First-principles data

Ti2TaNbC4 (space group P2/m) by HSE06 hybrid DFT => formation energy per atom -0.92 eV atom⁻¹
Ba6ZrSe5S3 (space group Fmm2) by r2SCAN meta-GGA => formation energy per atom -2.24 eV atom⁻¹
Pt2PdAl (space group P4/mbm) by optB88-vdW => formation energy per atom -0.67 eV atom⁻¹
CaIn3 (space group Fm-3m) by r2SCAN meta-GGA => formation energy per atom -0.28 eV atom⁻¹
BaCaOS (space group P6_3mc) by SevenNet-0 (machine-learned potential) => formation energy per atom -2.36 eV atom⁻¹
CaHg2ZnS4 (space group P3m1) by PET-OMAD-S (machine-learned potential) => formation energy per atom -0.72 eV atom⁻¹
Al3As2Sb (space group Pmn2_1) by PET-MAD-S 1.6 (machine-learned potential) => formation energy per atom -0.47 eV atom⁻¹
SrZn2GeSi (space group I4mm) by rev-vdW-DF2 (remark: doubtful: it includes the strain energy of another functional's geometry) => formation energy per atom -0.36 eV atom⁻¹